Calculated properties

monoclinic hafnium dioxide (P2<sub>1</sub>/c), Mg<sub>Hf</sub>-Sc<sub>Hf</sub> associate, charge 0, spin 1/2, about C1 symmetry, nucleus: O with 1 O at 1.33 Å, 1 Sc at 2.28 Å, 1 Hf at 2.30 Å and 1 Mg at 2.44 Å, with the most spin / HSE06 (remark: the sign means little, as η is near 1) / quadrupole coupling eQVzz/h of ¹⁷O -14.2 MHz / field-gradient asymmetry η 0.95